Computed values

r2SCAN+rVV10 run on Cs2HgBr2Cl2 (I4/mmm) finished: mass density = 4.60 g/cm^3, formation energy with respect to competing phases = -14 meV per atom, cohesion energy = 2.71 eV/atom
r2SCAN+rVV10 run on C2NS2Cl3 (P21/m) finished: mass density = 2.08 g/cm^3, formation energy with respect to competing phases = 187 meV per atom, cohesion energy = 3.79 eV/atom
DFT-r2SCAN run on Ta2Ru6B (Fm-3m) finished: mass density = 13.21 g/cm^3, cohesion energy = 7.02 eV/atom, N(EF) = 0.628 per eV per atom
DFT-PBE run on tetragonal Rb2TeI6 finished: mass density = 4.17 g/cm^3, formation energy with respect to competing phases = -37 meV per atom, cohesion energy = 2.10 eV/atom
DFT-r2SCAN run on Sc4Ru3Cu4Zn7 (P4/mmm), no spin finished: mass density = 7.41 g/cm^3, cohesion energy = 3.65 eV/atom, N(EF) = 0.38 per eV per atom
DFT-r2SCAN run on rock-salt VN (Fm-3m) finished: mass density = 6.05 g/cm^3, cohesion energy = 5.95 eV/atom, N(EF) = 0.80 per eV per atom; vs experiment: density 6.102 g/cm³ (B1 rock-salt, calculated from X-ray lattice constant), cohesive energy 293 kcal/mol
DFT-PBE run on NdTi3Sb4 (Fmmm) finished: mass density = 7.15 g/cm^3, formation energy with respect to competing phases = -35 meV per atom, N(EF) = 0.39 per eV per atom
r2SCAN+D4 run on MoO(OH)3 (P1) finished: mass density = 3.52 g/cm^3